Sr<sub>3</sub>Ba<sub>3</sub>Na<sub>2</sub> [R3m] was studied in SevenNet-0 (machine-learned potential), where its elastic stiffness coefficient c<sub>44</sub> equals 5.64 GPa.
wurtzite zinc(II) sulfide [P6<sub>3</sub>mc] (-3.6% biaxial strain in the (11-20) plane) was studied in HSE06@PBE, where its calculated VBM–CBM gap equals 3.35 eV. Experiment gives unstrained ZnS (2H, P63mc) a band gap of 3.91 eV (2 K, gap at Gamma).
Within PBE, ZrSiC<sub>2</sub> [Cm] (at 1.5 GPa) is found to have an a of 27.12 Å, a unit-cell edge length b of 3.239 Å, a unit-cell edge length c of 5.544 Å, a density of 4.888 g cm⁻³, a mean nearest-neighbor separation of 1.990 Å and a minimum first-shell distance around Si of 1.802 Å.
WCd<sub>2</sub>ZnN<sub>4</sub> [Pc] (-1.5% biaxial strain in the (001) plane) was studied in SevenNet-0 (machine-learned potential), where its E(ε) − E(0) equals 2.522 meV/atom and its mean in-plane stress σ<sub>∥</sub> (positive = tensile) equals -1.815 GPa.
Within PET-OMat-S (machine-learned potential), Ge2SnN4 [R3m] is found to have an incompressibility of 185 GPa.
Within PBE, BiSn<sub>2</sub>Co<sub>7</sub>Ag<sub>2</sub> [P3m1] is found to have a mean density of states in a window of roughly ±0.4 eV centred on E<sub>F</sub> of 1.153 states/eV per atom, a spin polarization near the Fermi level of -52.89 % and a largest atomic spin magnetic moment of 1.742 μ_B.
Within PBE, Mg4SeTe3 [P3m1] (+1.5% biaxial strain in the (0001) plane) is found to have an a of 4.589 Å, a unit-cell edge length c of 14.49 Å, a density of 3.513 g cm⁻³, a mean nearest-neighbor separation of 2.743 Å, a minimum first-shell distance around Se of 2.589 Å and a maximum first-shell Se–neighbour separation r<sub>max</sub> of 2.719 Å.
SnPdAg<sub>2</sub> [Pm] (-1.5% biaxial strain in the (100) plane, other dimensions held) was studied in r2SCAN, where its mean density of states in a window of roughly ±0.2 eV centred on E<sub>F</sub> equals 0.334 states/eV per atom, its E(ε) − E(0) equals 6.614 meV/atom and its mean in-plane stress σ<sub>∥</sub> (positive = tensile) equals -4.186 GPa.
AlInTe<sub>3</sub> [P6<sub>3</sub>/mmc] was studied in PBEsol, where its average volume per atom equals 31.8 Å³ per atom.
GaB2N2P [Cm] was studied in PBEsol, where its CBM effective mass equals 0.67 m_e.
Within PBEsol, Ni<sub>6</sub>MoZr [Pmm2] is found to have a calculated VBM–CBM gap of 0.00 eV.
Within optB88-vdW, AlNbO4 [P-4m2] (at 8 GPa) is found to have an average volume per atom of 9.6 Å³ per atom.
Within LDA, SnMg<sub>2</sub>SiN<sub>4</sub> [I-4] (+0.75% uniaxial strain along [100]) is found to have a lowest q = 0 optical phonon frequency ν<sub>opt</sub> (minus sign if imaginary) of 230.5 cm-1.
AlIn<sub>3</sub>S<sub>4</sub> [I-42m] was studied in LDA, where its average volume per atom equals 22.5 Å³ per atom.
Within PET-OMat-S (machine-learned potential), α-sodium metaaluminate [R-3m] (-2.4% biaxial strain in the (0001) plane) is found to have an E(ε) − E(0) of 14.39 meV/atom and a mean in-plane stress σ<sub>∥</sub> (positive = tensile) of -10.27 GPa.
defect chalcopyrite CdIn2Se4 [I-4] was studied in r2SCAN, where its density equals 5.309 g cm⁻³, its mean nearest-neighbor separation equals 2.616 Å, its a equals 5.942 Å, its unit-cell edge length c equals 11.66 Å and its Cd-site bond length averaged over the 4 nearest neighbours equals 2.668 Å. Experiment gives CdIn2Se4 (I-4) a density of 5.54 g/cm³ (β) and a = 5.81 Å (β, 300 K).